Calculated properties

[r²SCAN] Al2Ga2PAs2Sb (Amm2), 1 + 1 superlattice: formation energy = -0.4 eV/atom
[GGA-PBEsol] WTe2, sheet (remark: doubtful: it includes the strain energy of another functional's geometry): formation energy = 0.0 eV/atom
[PW91] NaNbO3 (Amm2) (remark: doubtful: it includes the strain energy of another functional's geometry): formation energy = -2.5 eV/atom [measured: NaNbO3 (orthorhombic, Pbcm): formation enthalpy = -1287 kJ/mol (298 K)]
[MACE-MPA-0 (machine-learned potential)] Ta2Nb2AsP3 (Pm), 2 + 2 superlattice: formation energy = -0.8 eV/atom
[r²SCAN+rVV10] VMoSSeTe2 (P3m1, no. 156), (1+1) SL (remark: doubtful: it includes the strain energy of another functional's geometry): formation energy = -0.6 eV/atom
[PBE+D3(BJ)] Sb2TaNbC4 (P3m1, no. 156), (2+2) SL: formation energy = 0.7 eV/atom
[rSCAN] Nb4CN2 (I-4m2) (remark: doubtful: it includes the strain energy of another functional's geometry): formation energy = -1.0 eV/atom
[GGA-PBE] Ga2AlInAs2Sb2 (Pm), 1 + 1 superlattice (remark: doubtful: it includes the strain energy of another functional's geometry): formation energy = -0.2 eV/atom